First-principles data

Within DFT-r2SCAN, ordered Hf0.5Ti0.5Ta7 (Cmmm, #65) is found to have a width of hyperbolic range of 0.00 eV and a mean interband ε2 from 800 to 2500 nm of 27.
Within DFT-r2SCAN, LaHg2 (P6/mmm, #191) is found to have a width of hyperbolic range of 0.00 eV and a mean interband ε2 from 800 to 2500 nm of 31.
Sc4Ru2Sn5 (P2/m, #10) was studied in DFT-r2SCAN, where its width of hyperbolic range equals 0.00 eV and its mean interband ε2 from 800 to 2500 nm equals 45.
ScAg7Zn5 (Imm2, #44) was studied in DFT-r2SCAN, where its width of hyperbolic range equals 0.00 eV and its mean interband ε2 from 800 to 2500 nm equals 57.